Simulation summary

At the PET-OMAD-S (machine-learned potential) level, Sc5In4Sn (space group P4/mmm) shows a formation energy of -0.53 eV per atom.
At the rev-vdW-DF2 level, SnCdSSe (space group Pm) shows a formation energy of -0.52 eV per atom.
At the PET-MAD-S 1.6 (machine-learned potential) level, ordered Ir2Mg0.5Zn0.5Ti (space group I4/mmm) shows a formation energy of -0.77 eV per atom.
At the MS2 level, CaIn2PbCl6 (space group R3) (remark: doubtful: it includes the strain energy of another functional's geometry) shows a formation energy of -1.41 eV per atom.
According to r²SCAN, Zr5Rh4Co (space group P4/mmm) (remark: doubtful: it includes the strain energy of another functional's geometry) has a formation energy of -0.67 eV per atom.
At the r2SCAN+rVV10 level, LaTeSe2O (space group P4/nmm) (remark: doubtful: it includes the strain energy of another functional's geometry) shows a formation energy of -1.78 eV per atom.
At the MS1 level, Ag2S3 (space group Fdd2) (remark: doubtful: it relaxed to a cell whose proportions differ from the given one's by over 8%) shows a formation energy of 0.05 eV per atom.
At the r²SCAN level, Co2NiSn (space group P4/mmm) (remark: doubtful: it relaxed to a cell whose proportions differ from the given one's by over 8%) shows a formation energy of 0.07 eV per atom.
At the MS1 level, Cu4NiAl5 (space group P4/mmm) (remark: doubtful: it includes the strain energy of another functional's geometry) shows a formation energy of -0.34 eV per atom.
According to AM05, HfZrTiN2 (space group Cm) (remark: doubtful: it includes the strain energy of another functional's geometry) has a formation energy of -1.57 eV per atom.
According to GGA-PBEsol, CoIrNi4Zn2C2 (space group I4/mmm) has a formation energy of -0.06 eV per atom.
At the MACE-MPA-0 (machine-learned potential) level, ordered Mg0.25Zn0.75Se0.5Te0.5 (space group Cmmm) shows a formation energy of -0.44 eV per atom.
At the WC level, TiZnGa2 (space group P4/mmm) shows a formation energy of -0.43 eV per atom.
At the HSE06 level, BaCdSeTe (space group R3m) shows a formation energy of -1.26 eV per atom.
According to LDA, PbAl2S4 (space group I422) (remark: doubtful: it includes the strain energy of another functional's geometry) has a formation energy of -1.02 eV per atom.
According to WC, PbGa2Se2Te2 (space group Cccm) has a formation energy of -0.42 eV per atom.